Formula; System; Theory; Magnitude of the imaginary frequency [cm-1]; Total Hirshfeld charge on the first reactant's atoms [e]; Net spin population on the first reactant's atoms
activated complex in the gas-phase reaction between MoCl₅ and SiH₃OH yielding Mo(OSiH₃)Cl₄ and HCl; "doublet path; second reactant: a molecular model of a lone silanol, in its smallest model; surface modeled: silica"; ωB97X-D3(BJ); 956; 0.00; 0.99